Formula  Symmetry  Method  Average electron effective mass [m₀]
CuAgHgI4  I-4  GGA-PBEsol  0.18